First-principles data

When the Li-C pair (Li_i–C_O) in α-quartz silicon dioxide (charge 0, C1 symmetry, local vibrational mode: the 2nd highest of 2 found about its light atoms, in a phonon gap) is calculated with RPBE at r2SCAN's lattice (remark: its lab check passed, but had no case like this; further local modes may be missing; may lie within the host's longitudinal optical band), the harmonic vibrational wavenumber is 889 cm^-1.
We ran r2SCAN+rVV10 on the band of the Si-Si stretch of SiH2 bonded to Si (one mode per cell) at the reacting site after the step Si2H6(g) → Si2H5* + H* (at the two atoms of one dimer (bare Si and bare Ge)) on bare silicon (001) surface with a 2×1 reconstruction (2.4 nm² cell) (remark: the product may have lower forms) and found that its ω_harm is 424 cm^-1.